First-principles data

- hexagonal boron nitride (0001)/rhombohedral nickel bromide (0001) interface: r²SCAN+rVV10 work of separation 0.297 J/m², shortest distance across 3.39 Å, interface dipole -0.0875 eV
- hexagonal cadmium bromide (0001) [4H polytype]/triclinic In4Sn3O12 (001) interface: r²SCAN+rVV10 work of separation 0.265 J/m², shortest distance across 3.00 Å, interface dipole -0.436 eV
- cubic titanium carbide (100)/tungsten (110) [Im-3m] interface: r²SCAN+rVV10 work of separation 4.51 J/m², shortest distance across 2.12 Å, contact potential -0.406 eV
- hexagonal cadmium sulfide (11-20)/cubic sodium selenide (110) interface, fit 3: r²SCAN+rVV10 work of separation 0.435 J/m², shortest distance across 2.65 Å, interface dipole 0.988 eV